## GaCuCa [Imm2]
r2SCAN results
volume-normalised absorption cross-section of a small spherical particle in water over 400–700 nm: 21 μm²/μm³
volume-normalised absorption cross-section of a small spherical particle in water over 700–1350 nm: 4.3 μm²/μm³

## dizirconium silicide [P-62m]
r2SCAN results
volume-normalised absorption cross-section of a small spherical particle in water over 400–700 nm: 15 μm²/μm³
volume-normalised absorption cross-section of a small spherical particle in water over 700–1350 nm: 3.6 μm²/μm³